Simulation summary

Crystal	Space group	System	Method	Remark	Result
dissociation of adsorbed cyclo[CH(SiH₃)CHCHCHCH] into adsorbed cyclo[CH(SiH₂)CHCHCHCH] and adsorbed H on the Mo/Si-terminated tetragonal MoSi₂(110) slab	-	-	RPBE//rev-vdW-DF2	an earlier saddle may be higher	forward activation barrier from the adsorbed reactant 0.09 eV; transition-state energy relative to the gas-phase reactant -0.65 eV
α-cristobalite SiO2(101) with 4.9 single silanols per nm²	-	reaction O-AlBr2* + H2O → O-AlBr(OH)* + HBr (co-reactant's ligand exchange; following O-H* + AlBr3 → O-AlBr2* + HBr; the grafted Al is bonded to one O and one OH of the surface), 1.63 nm² cell	HSE06-D3(BJ)//r2SCAN+rVV10	-	computed band gap of the thin slab before the reaction step (surface states included) 6.64 eV; highest occupied orbital energy E_HOMO of the unreacted slab (vacuum level at zero) -8.39 eV; slab LUMO energy relative to vacuum before the reaction step -1.75 eV; computed HOMO–LUMO gap of the thin slab after reaction (including surface states, any gaseous by-product removed) 6.36 eV; E_HOMO − E_vac of the slab after the reaction step with any gaseous product removed -8.17 eV; vacuum-aligned lowest empty level of the slab after reaction and purge of any gaseous product -1.81 eV
Mo	Im3̄m	ordered alloy with Al substituting for 1 of 16 Mo atoms, uncharged Mo₁₅Al ordered cell, symmetry Pm-3m, pulled along [100] under uniaxial stress	r2SCAN	-	volumetric strain at a tensile strain of 1% 0.5 %; volumetric strain at a tensile strain of 2.5% 1.1 %; volumetric strain at a tensile strain of 5% 2.3 %; volumetric strain at a tensile strain of 7.5% 3.3 %; volumetric strain at a tensile strain of 10% 4.2 %; volumetric strain at a tensile strain of 12.5% 4.8 %
HfZrO₄	Pc	Rh on the Hf site, spin magnetic moments of 1 and 0 μB in charge states -2 and -3, respectively, metastable in charge state -3	r2SCAN	a lower electronic state was found; such values missed their lab check	relaxation energy in charge state -2, from the equilibrium geometry of charge state -3 1.22 eV; electron–phonon coupling strength (Huang–Rhys factor) in charge state -2, from the geometry of charge state -3 43; effective phonon energy ħΩ in charge state -2, along the -2/-3 configuration coordinate 23 meV; relaxation energy in charge state -3, from the equilibrium geometry of charge state -2 1.20 eV; electron–phonon coupling strength (Huang–Rhys factor) in charge state -3, from the geometry of charge state -2 33; effective phonon energy ħΩ in charge state -3, along the -2/-3 configuration coordinate 31 meV